First-principles data

According to r²SCAN molecular dynamics, the recoil ejection of Si from the surface of F-Si(111) with one Si-F bond on each topmost Si atom (Si kicked along the outward surface normal with 13.01 eV, bonded by 4 Si-Si bonds, 2.36 Å beneath the topmost atom, 1.15 nm² supercell, T = 0 K, single trajectory) has a peak pull-back force F_max(Si) of 4.66 eV/Å, an outward z-displacement of Si at max. force of 1.79 Å, a polar ejection angle θ as the Si clears the surface of 10 °, a lateral translational energy of Si upon detachment from the surface of 0.01 eV, a slab kinetic energy at the moment of Si escape of 1.67 eV and a maximum atomic displacement in the slab as the Si atom clears the surface of 1.56 Å.